| compound | case | method | remark | E_seg at the most stable segregation site, relative to a substitutional site in bulk CoSi2 (negative if bound) [eV] |
|---|---|---|---|---|
| B substituting for Si at the Σ5 (310)[001] symmetric tilt grain boundary in fluorite CoSi2 | one solute atom per 0.89 nm² | r²SCAN | not checked against measurements | -1.99 |